## O vacancy with added 2 F near the interface of SiO2 on Si0.75Ge0.25(001) strained to Si, z = 0.3 Å into Si₀.₇₅Ge₀.₂₅, with z = 0 at interface 1
HSE06 results
remark: one site in one model; includes a wider rearrangement of the stack; not checked against measurements
binding energy (positive if bound) relative to 2 separate atoms of interstitial F 8.4 Å into the Si0.75Ge0.25 (Fermi level at the VBM of Si0.75Ge0.25): 3.68 eV
binding energy (positive if bound) relative to 2 separate atoms of interstitial F 8.4 Å into the Si0.75Ge0.25 (Fermi level at mid-gap of Si0.75Ge0.25): 4.59 eV
binding energy (positive if bound) relative to 2 separate atoms of interstitial F 8.4 Å into the Si0.75Ge0.25 (Fermi level at the CBM of Si0.75Ge0.25): 4.12 eV